h-BN in P63/mmc, +0.5% isotropic strain within the (0001) plane; r2SCAN+rVV10; theoretical E_g: 4.07 eV [experiment: unstrained BN (hexagonal, P63/mmc): band gap = 6.0 eV (direct)]
LaSi2NbO8 in I-4m2, +2.25% biaxial strain in the (001) plane; DFT (PBEsol); theoretical E_g: 2.16 eV
La1 Mg1 Mo1 O6 Tl1 in F-43m; DFT-LDA; theoretical E_g: 1.19 eV
Pt3SeS5, sheet; HSE06@PBE; theoretical E_g: 2.58 eV